a vacuum-separated ZrO<sub>2</sub> (101) slab containing 8 cation planes and constructed from the non-centrosymmetric orthorhombic structure (space group Pca2_1) (polar axis: c, cell: 1x2 (74 Å²), adsorbates: OH⁻ (positive face) and H⁺ (negative face), pairs per cell: 1) was studied in r2SCAN+rVV10 (remark: not checked against measurements), where its effective coordination number in cation layer 1 (counted from the polarization's positive face) equals 5.2, its effective coordination number in cation layer 2 (counted from the polarization's positive face) equals 6.5, its effective coordination number in cation layer 3 (counted from the polarization's positive face) equals 6.7, its effective coordination number in cation layer 4 (counted from the polarization's positive face) equals 6.6, its effective coordination number in cation layer 5 (counted from the polarization's positive face) equals 6.7 and its effective coordination number in cation layer 6 (counted from the polarization's positive face) equals 6.7.

Within r2SCAN+rVV10, a freestanding (110)-oriented monoclinic HfO<sub>2</sub> (P21/c) thin film with a thickness of 8 cation layers (both in-plane lattice parameters strained by +3%, bare faces) (remark: not checked against measurements) is found to have an effective coordination number in cation layer 1 (counted from the surface, mean of both faces) of 5.2, an effective coordination number in cation layer 2 (counted from the surface, mean of both faces) of 6.3, an effective coordination number in cation layer 3 (counted from the surface, mean of both faces) of 6.5 and an effective coordination number in cation layer 4 (counted from the surface, mean of both faces) of 6.6.

a freestanding (110)-oriented monoclinic Hf<sub>0.5</sub>Zr<sub>0.5</sub>O<sub>2</sub> (P21/c) thin film with a thickness of 3 cation layers (alternating Hf/Zr atomic layers, clean surfaces) was studied in r2SCAN+rVV10 (remark: not checked against measurements; it may have no barrier to the lower form; only metastable), where its effective coordination number in cation layer 1 (counted from the face with the higher vacuum level) equals 5.3, its effective coordination number in cation layer 2 (counted from the face with the higher vacuum level) equals 6.4 and its effective coordination number in cation layer 3 (counted from the face with the higher vacuum level) equals 4.5.